Calculated properties

PdIrHf2, thin (001)-oriented layer, slab thickness of about 9 Å, indexed in the ordered cell, Ir atoms nearest the surface replaced with Co; HISS; electronic density of states near the Fermi level (within about 0.2 eV) 0.561 states/eV per atom
AgCaBa4(110) surface (space group P4/mmm, no. 123), 8.7 Å thick; HSE; electronic density of states near the Fermi level (within about 0.2 eV) 1.163 states/eV per atom
Cu2NiBa(11-20) surface (space group R3m, no. 160), 6.3 Å thick; HSE; electronic density of states near the Fermi level (within about 0.2 eV) 0.427 states/eV per atom
CrZrGe(10-10) surface (space group P-62m, no. 189), 17.5 Å thick; HSE; electronic density of states near the Fermi level (within about 0.2 eV) 0.345 states/eV per atom; spin polarisation near the Fermi level -22.94 %; largest single-site spin moment (m_max) 3.490 Bohr magnetons
TiMo11 (space group Cmmm), (010) surface, 6.6 Å film; GGA-PBEsol; electronic density of states near the Fermi level (within about 0.2 eV) 1.038 states/eV per atom
GaPd2RhSc4(10-10) surface (space group R-3m, no. 166), 5.3 Å thick; HSE; electronic density of states near the Fermi level (within about 0.2 eV) 0.530 states/eV per atom
TaRh2 (space group Cmmm), (100) surface, 7.8 Å film; GGA-PBEsol; electronic density of states near the Fermi level (within about 0.2 eV) 0.857 states/eV per atom
NiFe3Mn(11-20) surface (space group R3m, no. 160), 8.5 Å thick; r²SCAN; electronic density of states near the Fermi level (within about 0.2 eV) 0.794 states/eV per atom; spin polarisation near the Fermi level -46.70 %; largest single-site spin moment (m_max) 3.888 Bohr magnetons
WInO4 (space group Cmmm), (010) surface, 7.0 Å film; r²SCAN; electronic density of states near the Fermi level (within about 0.2 eV) 0.648 states/eV per atom
ZnAuLa2Si2(11-20) surface (space group P-6m2, no. 187), 10.6 Å thick; HSE; electronic density of states near the Fermi level (within about 0.2 eV) 0.478 states/eV per atom
Ba3Mg2Zn (space group P4/mmm); HSEsol; electronic density of states near the Fermi level (within about 0.2 eV) 0.710 states/eV per atom
Al3Ag (space group Pmmn, no. 59); mTASK; electronic density of states near the Fermi level (within about 0.2 eV) 0.246 states/eV per atom